First-principles data

MnCoF6 (R-3) / r²SCAN / net moment: 0.00 μB/atom
Fe4Ni3 (I4/mmm) / r²SCAN / net moment: 1.95 μB/atom
Fe4N3 (I4/mmm), spin-polarized, FM / r²SCAN / net moment: 1.54 μB/atom
Y6IrO12 (R-3), +4.5% [0001] uniaxial strain / r2SCANh / net moment: 0.16 μB/atom
GdCu2P2 (I4/mmm) / PBEsol+SOC / net moment: 1.37 μB/atom
C4H16Cl4FeN2 (P21/c), external pressure of 0.5 GPa / rVV10 / net moment: 0.15 μB/atom
Hf2Ir2Co2SnAl (P-4m2) / GGA-PBEsol / net moment: 0.37 μB/atom
Ni2PdAl (P4/mmm) / OFR2 / net moment: 0.19 μB/atom
Ta2WVTe8 (P3m1) / GAM (remark: doubtful) / net moment: 0.09 μB/atom
UIr2Ge2 (I4/mmm), +1% (001) biaxial strain / optB86b-vdW (remark: not the ground state) / net moment: 0.43 μB/atom
SrBiFeZrO6 (R3) / r²SCAN (remark: not the ground state) / net moment: 0.50 μB/atom
LaCo2Zn2 (I4/mmm), using the LaPt2Zn2 cell parameters / LAK / net moment: 0.54 μB/atom
KTlMnSnI6 (R3), on the lattice of TlAgMnSnI6 / HSE / net moment: 0.50 μB/atom
Os2Fe4GaSn (Amm2), +2.4% (010) biaxial strain, out-of-plane dimension fixed / LDA / net moment: 1.22 μB/atom
Ir3Fe3Pd (Cmcm), external pressure of 6 GPa / GGA-PBEsol / net moment: 0.00 μB/atom
Nb2VS2Se4 (P3m1) / rev-vdW-DF2 / net moment: 0.09 μB/atom